Computed values

Q: What does r2SCAN give for SrLa<sub>14</sub>Mg (space group P4/mmm, No. 123)?
A: The saturation magnetic polarisation J<sub>s</sub> is 0.011 T and the DOS spin polarization at E<sub>F</sub> is -7 %.

Task: estimate the r2SCAN result for Cu2MgAlSe4 (space group I-42m).
Answer: saturation magnetic polarisation J<sub>s</sub> 0.037 T and DOS spin polarization at E<sub>F</sub> -30 %

Task: estimate the r²SCAN+U result for ZnMn<sub>3</sub>O(PO<sub>4</sub>)<sub>3</sub> (space group P2<sub>1</sub>/m, No. 11).
Answer: saturation magnetic polarisation J<sub>s</sub> 0.19 T

Q: What does r2SCAN give for Co<sub>5</sub>Al (space group Cmmm, No. 65)?
A: The saturation magnetic polarisation J<sub>s</sub> is 1.42 T and the DOS spin polarization at E<sub>F</sub> is -50 %.

Task: estimate the r²SCAN+rVV10 result for Rb3PaPu3Se8 (space group R-3m).
Answer: saturation magnetic polarisation J<sub>s</sub> 0.37 T

Task: estimate the r2SCAN result for Co5Pt (space group P-62m).
Answer: saturation magnetic polarisation J<sub>s</sub> 1.60 T and DOS spin polarization at E<sub>F</sub> -67 %

Task: estimate the r²SCAN+U+rVV10 result for Cr(SO<sub>4</sub>)<sub>2</sub> (space group C2/m, No. 12).
Answer: saturation magnetic polarisation J<sub>s</sub> 0.17 T and DOS spin polarization at E<sub>F</sub> 100 %

Q: What does r²SCAN+rVV10 give for rhenium(VI) chloride (space group R-3, No. 148)?
A: The saturation magnetic polarisation J<sub>s</sub> is 0.070 T and the DOS spin polarization at E<sub>F</sub> is 100 %.

Q: What does r2SCAN give for TiFe<sub>2</sub>Pt<sub>3</sub> (space group Pmmm, No. 47)?
A: The saturation magnetic polarisation J<sub>s</sub> is 0.83 T and the DOS spin polarization at E<sub>F</sub> is -29 %.

Task: estimate the r2SCAN result for TiTa14Ru (space group Cmmm).
Answer: saturation magnetic polarisation J<sub>s</sub> 0.043 T and DOS spin polarization at E<sub>F</sub> 1 %

Q: What does r2SCAN give for Na<sub>2</sub>EuIO<sub>6</sub> (space group P2<sub>1</sub>/c, No. 14)?
A: The saturation magnetic polarisation J<sub>s</sub> is 0.54 T.

Task: estimate the r2SCAN result for Na3AgF6 (space group P21/c).
Answer: saturation magnetic polarisation J<sub>s</sub> 0.18 T

Q: What does r2SCAN give for RhPd<sub>14</sub>Pt (space group Amm2, No. 38)?
A: The saturation magnetic polarisation J<sub>s</sub> is 0.39 T and the DOS spin polarization at E<sub>F</sub> is -70 %.

Q: What does r2SCAN give for Y3RhGe2 (space group Pnma)?
A: The saturation magnetic polarisation J<sub>s</sub> is 0.031 T and the DOS spin polarization at E<sub>F</sub> is 47 %.

Task: estimate the r2SCAN result for Fe<sub>2</sub>CoPt<sub>8</sub> (space group C2/m, No. 12).
Answer: saturation magnetic polarisation J<sub>s</sub> 0.84 T and DOS spin polarization at E<sub>F</sub> -39 %

Task: estimate the r²SCAN+rVV10 result for K<sub>3</sub>YU<sub>2</sub>S<sub>6</sub> (space group C2/m, No. 12).
Answer: saturation magnetic polarisation J<sub>s</sub> 0.22 T and DOS spin polarization at E<sub>F</sub> 100 %

Q: What does r2SCAN give for FePd12Cu3 (space group P4/mmm)?
A: The saturation magnetic polarisation J<sub>s</sub> is 0.29 T and the DOS spin polarization at E<sub>F</sub> is -27 %.

Task: estimate the r²SCAN+U+rVV10 result for RbBiCoCl<sub>6</sub> (space group C2, No. 5).
Answer: saturation magnetic polarisation J<sub>s</sub> 0.13 T

Q: What does r²SCAN+U give for K2FePu3O12 (space group C2/m)?
A: The saturation magnetic polarisation J<sub>s</sub> is 0.41 T.

Task: estimate the r²SCAN+rVV10 result for Ce6US12 (space group R-3).
Answer: saturation magnetic polarisation J<sub>s</sub> 0.14 T and DOS spin polarization at E<sub>F</sub> 100 %

Q: What does r²SCAN+U+rVV10 give for Rb2NaVCl6 (space group Fm-3m)?
A: The saturation magnetic polarisation J<sub>s</sub> is 0.090 T.

Q: What does r²SCAN+U give for Cs2KU2O7 (space group Cmcm)?
A: The saturation magnetic polarisation J<sub>s</sub> is 0.052 T.

Q: What does r²SCAN+rVV10 give for RbCe<sub>2</sub>S<sub>4</sub> (space group Pnma, No. 62)?
A: The saturation magnetic polarisation J<sub>s</sub> is 0.005 T and the DOS spin polarization at E<sub>F</sub> is 1 %.

Q: What does r²SCAN+U give for CuFe(PO<sub>4</sub>)<sub>2</sub> (space group P1, No. 1)?
A: The saturation magnetic polarisation J<sub>s</sub> is 0.25 T and the DOS spin polarization at E<sub>F</sub> is 99 %.

Q: What does r2SCAN give for TiFe<sub>14</sub>Ga (space group Cmmm, No. 65)?
A: The saturation magnetic polarisation J<sub>s</sub> is 2.07 T and the DOS spin polarization at E<sub>F</sub> is -28 %.

Task: estimate the r2SCAN result for Gd<sub>6</sub>H<sub>2</sub>C<sub>3</sub>O (space group C2/m, No. 12).
Answer: saturation magnetic polarisation J<sub>s</sub> 2.60 T and DOS spin polarization at E<sub>F</sub> 64 %

Task: estimate the r2SCAN result for TiVPtZn (space group F-43m, No. 216).
Answer: saturation magnetic polarisation J<sub>s</sub> 0.60 T and DOS spin polarization at E<sub>F</sub> 100 %

Task: estimate the r2SCAN result for TaMnP (space group P-62m, No. 189).
Answer: saturation magnetic polarisation J<sub>s</sub> 0.21 T and DOS spin polarization at E<sub>F</sub> 6 %

Task: estimate the r2SCAN result for Ni5Cu2Al (space group I4/mmm).
Answer: saturation magnetic polarisation J<sub>s</sub> 0.23 T and DOS spin polarization at E<sub>F</sub> -29 %

Task: estimate the r2SCAN result for Eu2Mo3O10(SeO3)2·H2O (space group P21/m).
Answer: saturation magnetic polarisation J<sub>s</sub> 0.40 T and DOS spin polarization at E<sub>F</sub> 97 %

Task: estimate the r²SCAN+U result for Tl<sub>2</sub>HgNpCl<sub>8</sub> (space group P2/m, No. 10).
Answer: saturation magnetic polarisation J<sub>s</sub> 0.086 T

Q: What does r²SCAN+rVV10 give for CsCl-type ThBi?
A: The saturation magnetic polarisation J<sub>s</sub> is 0.14 T and the DOS spin polarization at E<sub>F</sub> is -8 %.